First-principles data

| Formula | System | Theory | Remark | Energy with respect to the monoclinic-phase film [meV per formula unit] |
|---|---|---|---|---|
| aluminum-doped ZrO2, antipolar orthorhombic phase (Pbca), 12.5% of cation sites doped, 3.12% of oxygen sites vacant as compensation | clamped to the polar phase's (001) plane at 0% biaxial strain, in its own lowest orientation, one quasi-random Zr28Al4O62 cell | LDA | not checked against measurements | 51.5 |
| antipolar orthorhombic (Pbca) Hf0.5Zr0.5O2 with Al on 12.5% of the cation sites and compensating vacancies on 3.12% of the O sites | clamped to the polar phase's (111) plane at -2% biaxial strain, in its own lowest orientation, one quasi-random Hf14Zr14Al4O62 cell | PBEsol | not checked against measurements; the monoclinic phase is strongly distorted | 17.7 |
| magnesium-doped ZrO2, antipolar orthorhombic phase (Pbca), 6.25% of cation sites doped, 3.12% of oxygen sites vacant as compensation | clamped to the polar phase's (111) plane at +2% biaxial strain, in its own lowest orientation, one quasi-random Zr30Mg2O62 cell | r2SCAN | not checked against measurements | 16.7 |
| antipolar orthorhombic (Pbca) Hf0.5Zr0.5O2 with Al on 6.25% of the cation sites and Ta on 6.25% of the cation sites | clamped to the polar phase's (001) plane at +2% biaxial strain, in its own lowest orientation, one quasi-random Hf14Zr14Al2Ta2O64 cell | HSE06 on r2SCAN+rVV10 geometries | not checked against measurements | 114.9 |